DFT results

* tetragonal ordered Cd0.8Hg0.2O (I4/m): SevenNet-0 (machine-learned potential) K_0 128 GPa